Q: What does SevenNet-0 (machine-learned potential) give for TiAlC2 (P4/mmm)?
A: The formation energy is -0.21 eV/atom.

Q: What does mBEEF give for CaLaGaSi (Amm2) (remark: doubtful: it includes the strain energy of another functional's geometry)?
A: The formation energy is -0.63 eV/atom.